Calculated properties

Calculations on the Be–O complex (Be_{Ga}–O_{As}) in zinc-blende GaAs (q = -1, S = 1/2, approximate Cs symmetry) with DD-PBE0 on HSE06 geometries (remark: this charge is never the stable one) yield a net unpaired spin on all arsenic atoms combined of 0.33 electrons, a net unpaired spin on all beryllium atoms combined of 0.01 electrons, a net unpaired spin on all gallium atoms combined of 0.58 electrons and a net unpaired spin on all oxygen atoms combined of 0.08 electrons.